B₃Al₂P₄As (No. 160) by AM05 (remark: doubtful: it includes the strain energy of another functional's geometry) → E_form -0.1 eV/atom
CdHg₄Se₅ (No. 119) by PBEsol+D3(BJ) (remark: doubtful: it includes the strain energy of another functional's geometry) → E_form -0.2 eV/atom